First-principles data

| Compound | Symmetry | System | Theory | Result |
|---|---|---|---|---|
| scandium sesquisulfide (Sc2S3) | Fddd | substitutional Co on the Sc site | the study of a defect (r2SCAN, against HSE06's band edges, with one trapped carrier's self-interaction removed) | defect's formation energy in mid-gap, under the growth that favours it 1.13 eV; defect's formation energy in mid-gap on its cheapest site, under the growth that favours it 1.13 eV |
| triclinic tungstic oxide | P-1 | interstitial H atom | the study of a defect (r2SCAN, against HSE06's band edges) | defect's formation energy in mid-gap, under the growth that favours it -0.93 eV |
| Sn3Zn3Cu6Se4S8 | Cm | interstitial As atom | the study of a defect (r2SCAN, against HSE06's band edges) | defect's formation energy in mid-gap, under the growth that favours it 2.95 eV; interstitial's formation energy in mid-gap, from its element 2.95 eV |
| YScN2 | R-3m | Sc vacancy | the study of a defect (r2SCAN, against HSE06's band edges) | defect's formation energy in mid-gap, under the growth that favours it 6.27 eV |
| Te2SeO7 | Pmn21 | substitutional N on the Se site | the study of a defect (r2SCAN+rVV10, against HSE06's band edges, with one trapped carrier's self-interaction removed) | defect's formation energy in mid-gap, under the growth that favours it 2.48 eV |
| silver thioarsenate (Ag3AsS4) | Pmn21 | substitutional Cr on the As site | the study of a defect (r2SCAN, against HSE06's band edges) | defect's formation energy in mid-gap, under the growth that favours it 1.02 eV |
| MgP2 | Pna21 | substitutional Mo on the P site | the study of a defect (r2SCAN, against HSE06's band edges) | defect's formation energy in mid-gap, under the growth that favours it 5.05 eV; defect's formation energy in mid-gap on its cheapest site, under the growth that favours it 5.05 eV |
| SnHgCu2Se3S | Cm | interstitial Zn atom | the study of a defect (r2SCAN, against HSE06's band edges) | defect's formation energy in mid-gap, under the growth that favours it 1.49 eV; interstitial's formation energy in mid-gap, from its element 0.23 eV |
| chalcopyrite ZnGeP2 | I-42d | Cr on Ge's site | the study of a defect (r2SCAN, against HSE06's band edges) | defect's formation energy in mid-gap, under the growth that favours it 1.17 eV |
| GeSiS4 | I-4 | substitutional Sn on the S site | the study of a defect (r2SCAN, against HSE06's band edges) | defect's formation energy in mid-gap, under the growth that favours it 2.16 eV |
| Cu2AgSbSe4 | I-42m | interstitial Al atom | the study of a defect (r2SCAN, against HSE06's band edges) | defect's formation energy in mid-gap, under the growth that favours it 2.37 eV |
| tetragonal silicon disulfide | I-42d | substitutional Ni on the Si site | the study of a defect (r2SCAN, against HSE06's band edges) | defect's formation energy in mid-gap, under the growth that favours it 1.43 eV |